Computed values

The reaction HfCp(NMe2)3 → C11H22HfN3* + H* (by C-H scission; HfCp(NMe2)3 = (cyclopentadienyl)tris(dimethylamido)hafnium) at a full inhibitor layer of pyrrole (bound by pyrrole → C4H4N* + ½ H2; 4.0 per nm²), less one molecule per cell, on clean Cu(111) (in-plane cell area 1.48 nm²) was studied in rev-vdW-DF2//r2SCAN+rVV10 (remark: not checked against measurements; a product has no bond to the surface, and might desorb), where its reaction energy (from the separated reactants to the adsorbed products) equals -0.48 eV.
gaseous Mo(C5H4tBu)2O (from the crystal with space group C2/c, 2 formula units per primitive cell) was studied in r2SCAN on an unrelaxed geometry taken from a crystal, where its energy of the S = 1 state relative to the S = 0 state equals 125 kJ/mol.
I⁻ production by DEA to gas-phase SnHI with SnH as the neutral fragment was studied in B2GP-PLYP-D3(BJ)//ωB97X-D3(BJ) (remark: not checked against measurements), where its thermochemical threshold energy at 0 K equals -0.16 eV.
The vacancy–H complex (V_Ti–H_i) in anatase (titanium dioxide) (charge -3, C1 symmetry, local vibrational mode: the 2nd highest of 2, a bend or wag of H across its bond to O) was studied in PBEsol at r2SCAN's lattice, where its harmonic wavenumber equals 1023 cm-1.